Formula; Case; Method; Remark; Result
clean silicon (001) surface with a 2×1 reconstruction; reaction H2S(g) → SH* + H* (dissociative adsorption) at the two atoms of one dimer (bare Si and bare Si), A = 2.36 nm² per surface cell; r²SCAN+rVV10; not checked against measurements; "adsorption energy before reaction, E(adsorbed) − E(separated) -1.01 eV; energy of reaction, from isolated reactants to product -2.66 eV"
hydroxylated (101) surface of α-cristobalite SiO2, 4.9 OH nm⁻², all single silanols; reaction O-H* + SiH(NMe2)3 → O-Si(NMe2)3* + H2 (first ligand exchange), A = 1.63 nm² per surface cell; r²SCAN+rVV10; not checked against measurements; "adsorption energy before reaction, E(adsorbed) − E(separated) -0.99 eV; net reaction energy including product desorption, from separated reactants to separated products -1.91 eV; energy of reaction from isolated reactants to adsorbed products, before any product desorbs -1.96 eV; product desorption energy 0.05 eV"